Compound & Space group & Case & Theory & Largest lasting moment of a d shell in the paramagnet [μB] & Largest instantaneous moment of a d shell [μB] \\
\hline
Ca₂MnSnSe₄ & P2/m, #10 & neutral O in an interstitial position, supercell size: 32 atoms & PBEsol+DMFT & 4.853 & 4.868 \\